TiPtO$_4$ in I4$_1$md
functional: r2SCAN
formation energy: -1.96 eV/atom

Pb$_2$ZrSnO$_6$ in R3
functional: BEEF-vdW
formation energy: -2.03 eV/atom

MoW3S4Se4 in Pm
functional: rev-vdW-DF2
formation energy: -0.79 eV/atom

NbCoGe in Pnma
functional: PBEsol
formation energy: -0.55 eV/atom

BaGa2Ge2 in P-3m1
functional: LDA
remark: doubtful: it includes the strain energy of another functional's geometry
formation energy: -0.40 eV/atom

MnFeAu$_8$Zn$_6$ in I4/mmm
functional: PBEsol
formation energy: -0.13 eV/atom

Co$_3$Pt in I4/mmm
functional: r2SCAN
remark: doubtful: it includes the strain energy of another functional's geometry
formation energy: -0.09 eV/atom

Ga$_6$NP$_4$As in R3
functional: PBEsol
formation energy: -0.33 eV/atom

Ba$_2$PtAl$_2$ in R$\bar{3}$m
functional: r2SCAN
remark: doubtful: it includes the strain energy of another functional's geometry
formation energy: -0.64 eV/atom

γ-H$_4$NBr in P4/nmm
functional: LDA
remark: doubtful: it includes the strain energy of another functional's geometry
formation energy: -0.80 eV/atom
measured: H4NBr (solid, Pm-3m): formation enthalpy = -270.8 kJ/mol (298 K)

HfTi$_5$NbN$_7$ in Imm2
functional: HSE06
formation energy: -1.70 eV/atom

SrMg$_2$Au$_4$Al in R$\bar{3}$m
functional: MACE-MPA-0 (machine-learned potential)
formation energy: -0.57 eV/atom

Sr4Sb2O in I4mm
functional: LAK
remark: doubtful: it includes the strain energy of another functional's geometry
formation energy: -1.72 eV/atom

LaPdSn2 in Cmcm
functional: HSE06
remark: doubtful: it includes the strain energy of another functional's geometry
formation energy: -0.94 eV/atom

TiMnAl$_2$ in P4/mmm
functional: HSE06
remark: doubtful: it includes the strain energy of another functional's geometry
formation energy: -0.30 eV/atom

Y$_3$Au$_4$Ga$_2$ in C2/m
functional: PBEsol
formation energy: -0.86 eV/atom